DFT results

## YAgO2 (P2/m)
DFT (PBEsol) results
calculated energy gap: 1.3 eV

## RhCu₂In (P4/mmm), +2.4% uniaxial strain along [001], other dimensions held
SevenNet-l3i5 (machine-learned potential) results
lowest zone-center optical phonon frequency (negative if imaginary): 100.1 1/cm

## RuCo₃Al₄ (P4/mmm)
hybrid DFT (HSE06) results
remark: without LO-TO splitting
highest Γ-point phonon frequency: 451 1/cm

## Na₂Li₂TiO₄ (C2/m), on the lattice of Na2Li2HfO4
DFT (r2SCAN) results
remark: without LO-TO splitting
highest Γ-point phonon frequency: 618 1/cm

## NaAgBr₂ (R3̄m)
TM results
average volume per atom: 24 Å³ per atom

## Zn₂PN₃ (Cmc2₁)
DFT (PBEsol) results
average electronic part of the relative permittivity: 5.462
isotropically averaged refractive index n(λ → ∞): 2.337

## Y₆Zn₂AlIn₃ (I4mm)
PET-OMat-S (machine-learned potential) results
average volume per atom: 25 Å³ per atom

## Mo2Ru3Al (P4/mmm)
DFT (PBEsol) results
incompressibility: 272 GPa

## rhombohedral LaAlO3 (R-3c), -0.8% uniaxial strain along [0001]
HSE06+BSE results
refractive index n at 589 nm with electron-hole interaction: 2.149
measured: unstrained LaAlO3 (R-3c): refractive index 2 (single crystal, at 611 nm)

## Li₂ZnSiS₄ (I4̄2m)
vdW-DF2 results
average volume per atom: 20 Å³ per atom

## Ag4Zn2InGa (Cmmm), -0.75% uniaxial strain along [001]
PET-MAD-S 1.6 (machine-learned potential) results
remark: without LO-TO splitting
highest Γ-point phonon frequency: 167 1/cm

## RhPdAg₄ (Pmmm)
DFT (PBEsol) results
DOS near EF (about ±0.2 eV): 0.555 states/eV per atom
spin polarization around the Fermi energy: -25.98 %
largest single-site spin moment (m_max): 0.533 μB

## SnHgS₂ (P3m1), +1.5% uniaxial strain along [11-20], other dimensions held
DFT (PBEsol) results
remark: doubtful: it relaxed to a cell whose proportions differ from the given one's by over 8%
calculated minimum direct energy gap: 0.998 eV

## VTi2Se4Te2 (C2/m)
rVV10 results
average volume per atom: 24 Å³ per atom

## La2PdTe (R-3m)
PET-OMat-S (machine-learned potential) results
average volume per atom: 32 Å³ per atom

## InVSe₂ (P6̄m2), +1.5% shear strain between [0001] and [1-100]
hybrid DFT (HSE06) results
DOS near EF (about ±0.2 eV): 0.392 states/eV per atom
average Fermi velocity: 4.612 10⁵ m/s
ΔE vs. the undeformed cell: 0.219 meV atom⁻¹
shear stress: 0.217 GPa

## LiAgAl₂S₄ (I4̄), on the lattice of LiAgAl2Se4
HSEsol results
calculated minimum direct energy gap: 3.510 eV

## TiPS (P4/nmm), on the lattice of ZrPS
DFT (r2SCAN) results
DOS near EF (about ±0.2 eV): 0.431 states/eV per atom
Drude plasma energy ħω_p averaged over directions: 3.762 eV
unscreened plasma energy in the basal plane: 4.569 eV
Drude plasma frequency for light polarized along c: 0.839 eV
direction-averaged ρλ: 17.44 10⁻¹⁶ Ω m²
product of resistivity and electron mean free path in the ab plane: 11.87 10⁻¹⁶ Ω m²

## LiAgCdSiSe₃Te (P1)
HISS+SOC results
me*: 0.19 m0

## Zr₃CuAu₂Ga₃Sn₃ (P1̄), -2% biaxial strain in the (010) plane
hybrid DFT (HSE06) results
average volume per atom: 18 Å³ per atom

## Pb₂Zn₂S₃Se (P3m1)
DFT (PBEsol) results
average electronic part of the relative permittivity: 7.932
isotropically averaged refractive index n(λ → ∞): 2.816

## Ba₃La (P6̄m2), on the lattice of Ba3Sr
SevenNet-0 (machine-learned potential) results
remark: without LO-TO splitting
highest Γ-point phonon frequency: 62 1/cm

## Sn₂HfSiO₈ (Cmmm)
hybrid DFT (HSE06) results
calculated minimum direct energy gap: 4.088 eV

## Rh₂FeAl (P4/mmm)
HSEsol results
net spin moment: 1.1 Bohr magnetons per atom

## Be₂SnSiP₄ (I4̄), +2% biaxial strain in the (001) plane
DFT (PBEsol) results
ΔE vs. the undeformed cell: 6.701 meV atom⁻¹
mean in-plane normal stress in the tension-positive convention: 2.915 GPa

## SbGaF₆ (R3̄), on the lattice of SbAlF6
M06 results
calculated energy gap: 6.0 eV

## HfGaZn (Imma)
DFT (PBEsol) results
ΔHf: -0.4 eV/atom

## CuSbS (Pmn2₁)
DFT (r2SCAN) results
lowest zone-center optical phonon frequency (negative if imaginary): 65.22 1/cm

## titanium(IV) oxide(B) (C2/m), +1.5% uniaxial strain along [001]
DFT (r2SCAN) results
ΔE vs. the undeformed cell: 1.691 meV atom⁻¹
σ_uniaxial (tensile > 0): 3.018 GPa

## MgB₂C₂ (I4/mcm)
DFT (r2SCAN) results
mass per unit volume: 2.551 g/cm³
average nearest-neighbor distance ⟨dNN⟩: 1.718 angstrom
a-axis length: 5.265 angstrom
unit-cell edge length c: 6.570 angstrom
mean distance between the magnesium site and the 16 closest atoms: 2.596 angstrom

## ScAl₅N₆ (P31m)
PET-OMAD-S (machine-learned potential) results
ΔHf: -1.5 eV/atom

## LuNbS₄ (P2/c)
DFT (r2SCAN) results
ΔHf: -1.5 eV/atom